CuYOSe in No. 129, external pressure of 7.5 GPa
functional: DFT-PBEsol
lowest optical phonon at the zone centre (negative if imaginary): 84.11 cm⁻¹
mean electronic relative permittivity: 8.232
long-wavelength refractive index (mean over directions): 2.869
birefringence (extraordinary less ordinary index): -0.215

pyroxene-type GaBiO3, +1.5% equibiaxial strain in (010)
functional: DFT (r2SCAN)
lowest optical phonon at the zone centre (negative if imaginary): 10.72 cm⁻¹
mean electronic relative permittivity: 4.732
long-wavelength refractive index (mean over directions): 2.175